1. alpha-aluminium oxide (R$\bar{3}$c, no. 167), C$_\text{O}$, charge -1, spin 1/2, about C2 symmetry, nucleus: Al with 6 O at 1.86 to 1.96 Å, 4.67 Å from the atom with the most spin, mean of 2 alike: DD-PBE0 on HSE06 geometries ²⁷Al quadrupolar coupling constant 1.71 MHz, local spin population from Voronoi analysis 0.003 electrons